DFT results

1. Al-doped tetragonal (P42/nmc) HfO2 with Al on 12.5% of cation sites and compensating vacancies on 3.12% of O sites, stress-free, one quasi-random Hf28Al4O62 cell: HSE06 hybrid DFT (remark: not checked against measurements; the tetragonal cell is distorted, and is tetragonal only on average) direction-averaged optical permittivity 4.19
2. Bi-doped tetragonal (P42/nmc) ZrO2 with Bi on 12.5% of cation sites and compensating vacancies on 3.12% of O sites, stress-free, one quasi-random Zr28Bi4O62 cell: DFT-LDA (remark: not checked against measurements; the tetragonal cell is distorted, and is tetragonal only on average) direction-averaged optical permittivity 5.80
3. monoclinic (P21/c) Hf0.5Zr0.5O2 with C on 3.12% of the cation sites, stress-free, one quasi-random Zr16Hf15CO64 cell: r²SCAN+rVV10 (remark: not checked against measurements) direction-averaged optical permittivity 4.65
4. monoclinic P21/c HfO2 with 6.25% cation-site Dy doping and 1.56% of O sites vacant for charge compensation, stress-free, one quasi-random Hf30Dy2O63 cell: r2SCAN meta-GGA (remark: not checked against measurements) direction-averaged optical permittivity 4.48